Crystal & Theory & Remark & Result \\
\hline
Ag (111)/Mo-terminated MoC (0001) & r2SCAN+rVV10 & - & interfacial cleavage energy 2.77 J/m²; work of adhesion (capped at twice the metal surface energy) 2.48 J/m²; angle of contact 0 deg; vertical distance across the interface 2.51 Å \\
cubic Pt (110)/monoclinic Bi$_2$In$_4$S$_9$ (001) & r2SCAN+rVV10 & this method failed a lab check: work of separation & work of separation (WoS) 2.09 J/m² \\
cubic Fe (111)/trigonal La$_2$O$_3$ (0001) & r2SCAN+rVV10 & this method failed a lab check: work of separation & work of separation (WoS) 2.14 J/m² \\
Im-3m Na(100) on Fm-3m MgO(100) & r2SCAN+rVV10 & this method failed a lab check: work of separation & work of separation (WoS) 0.34 J/m² \\
hexagonal TiB$_2$ (10$\bar{1}$1)/tetragonal CuAl$_2$ (110) & r2SCAN+rVV10 & - & work of separation (WoS) 2.77 J/m²; minimum interfacial distance 2.12 Å; contact potential difference 0.12 eV \\
cubic Nb (110)/cubic Co (111) & r2SCAN+rVV10 & - & work of separation (WoS) 4.78 J/m²; minimum interfacial distance 2.45 Å; contact potential difference -0.61 eV \\
tetragonal ZnSiAs$_2$ (110)/tetragonal AgGaS$_2$ (110), fit 2 & r2SCAN+rVV10 & - & interfacial separation energy per unit area 0.79 J/m²; minimum distance across the interface 2.12 Å; dipole at the interface -0.24 eV \\
cubic Ge (100)/cubic AgCl (100) & r2SCAN+rVV10 & - & work of separation (WoS) 1.23 J/m²; minimum interfacial distance 2.54 Å; interfacial dipole energy -0.69 eV \\
cubic LaSn$_3$ (110)/tetragonal IrO$_2$ (110) & r2SCAN+rVV10 & - & work of separation (WoS) 2.95 J/m²; minimum interfacial distance 2.18 Å; contact potential difference -2.72 eV \\
Zn (0001)/LaAlO$_3$ (11$\bar{2}$0) & r2SCAN+rVV10 & this method failed a lab check: a work of adhesion's change between two substrates & interfacial cleavage energy 0.81 J/m²; work of adhesion (capped at twice the metal surface energy) 0.81 J/m²; angle of contact 67 deg \\
rhombohedral MgPdF$_6$ (01$\bar{1}$2)/rhombohedral LaAlO$_3$ (0001) & r2SCAN+rVV10 & - & work of separation (WoS) 1.49 J/m²; minimum interfacial distance 1.76 Å; interfacial dipole energy 2.14 eV \\
La (111)/Ti$_2$N (101) & r2SCAN+rVV10 & - & interfacial cleavage energy 2.49 J/m²; work of adhesion (capped at twice the metal surface energy) 1.70 J/m²; angle of contact 0 deg; vertical distance across the interface 2.10 Å \\
trigonal Te (10$\bar{1}$0)/cubic HfO$_2$ (110) & r2SCAN+rVV10 & - & work of separation (WoS) 0.50 J/m²; minimum interfacial distance 2.54 Å; interfacial dipole energy 0.04 eV \\
cubic Lu$_2$O$_3$ (100)/tetragonal SnO (001) & r2SCAN+rVV10 & - & work of separation (WoS) 0.68 J/m²; minimum interfacial distance 2.21 Å; interfacial dipole energy -0.56 eV \\
rhombohedral BaSiF$_6$ (11$\bar{2}$0)/InSe (0001) (P$\bar{6}$m2) & r2SCAN+rVV10 & - & work of separation (WoS) 0.20 J/m²; minimum interfacial distance 2.97 Å; interfacial dipole energy 0.09 eV \\
cubic CaF$_2$ (110)/cubic Dy$_2$O$_3$ (110) & r2SCAN+rVV10 & - & work of separation (WoS) 2.08 J/m²; minimum interfacial distance 2.22 Å; interfacial dipole energy -0.20 eV \\